CTe2Y4(0 0 1) slab (C2/m), thickness t = 21.8 Å / r2SCAN+SOC / density of states within about 0.2 eV of the Fermi level: 0.550 states/eV per atom
MgSc4Ag5 (P4/mmm) / HSE06 / density of states within about 0.2 eV of the Fermi level: 0.568 states/eV per atom